Calculated properties

Task: estimate the r²SCAN result for ZrNbMn3Al in P63mc.
Answer: modulus of elasticity in shear 86 GPa and Young's modulus of elasticity 199 GPa

Task: estimate the r²SCAN result for Fe$_2$Ir$_4$ZnAl in P4/mmm, no. 123.
Answer: modulus of elasticity in shear 120 GPa and Young's modulus of elasticity 311 GPa

Task: estimate the r2SCAN+U result for GaVO$_3$ in R3c, no. 161.
Answer: modulus of elasticity in shear 64 GPa and Young's modulus of elasticity 175 GPa

Q: What does r2SCAN+rVV10 give for YIrTe in F-43m?
A: The modulus of elasticity in shear is 54 GPa and the Young's modulus of elasticity is 141 GPa.

Q: What does r²SCAN give for MoTcP$_2$ in P6$_3$/mmc, no. 194?
A: The modulus of elasticity in shear is 127 GPa and the Young's modulus of elasticity is 323 GPa.

Q: What does r²SCAN give for Mn$_2$Fe$_2$Co in R3m, no. 160?
A: The modulus of elasticity in shear is 71 GPa and the Young's modulus of elasticity is 181 GPa.

Task: estimate the r²SCAN result for α-triphosphorus pentanitride in C2/c, no. 15.
Answer: modulus of elasticity in shear 93 GPa and Young's modulus of elasticity 231 GPa

Task: estimate the r²SCAN result for AgMg$_2$(PO$_4$)$_2$ in I4cm, no. 108.
Answer: modulus of elasticity in shear 29 GPa and Young's modulus of elasticity 77 GPa

Task: estimate the r²SCAN result for zinc phosphate (Zn$_3$(PO$_4$)$_2$) in P-1, no. 2.
Answer: modulus of elasticity in shear 42 GPa and Young's modulus of elasticity 110 GPa

Q: What does r²SCAN give for Cr$_2$Co$_4$P$_3$ in P-6, no. 174?
A: The modulus of elasticity in shear is 115 GPa and the Young's modulus of elasticity is 288 GPa.

Q: What does r²SCAN give for lithium pertechnetate (LiTcO$_4$) in P-1, no. 2?
A: The modulus of elasticity in shear is 17 GPa and the Young's modulus of elasticity is 42 GPa.

Q: What does r2SCAN+U give for vanadium monoxide (VO) in C2/m, no. 12?
A: The modulus of elasticity in shear is 109 GPa and the Young's modulus of elasticity is 269 GPa.